First-principles data

| Compound | Case | Method | Remark | Lower limit of log10(uptake rate on TiN(100) / uptake rate on SiO2) at 350 °C | Upper limit of the common logarithm of the ratio of the uptake rate on the (100) surface of TiN to that on SiO2 at 350 °C |
|---|---|---|---|---|---|
| bare TiN(100) vs. amorphous SiO2 (4.1 OH nm⁻²) | initial uptake of hydridodimethylaluminium with no inhibitor, precursor pressure of 10 Pa | transition-state theory on optB88-vdW//r²SCAN+rVV10 (no better than guessing on published processes) | r2SCAN+rVV10 missed its lab check on sticking probabilities; first steps on ideal surfaces, not a film's selectivity; one patch of a glass that a learned potential made; the limits are for a further step that takes 1 s or no time; the slab has a lower form; this approach missed its lab check on selectivity; uptake on TiN(100) may be too high | -2.6 | 0.0 |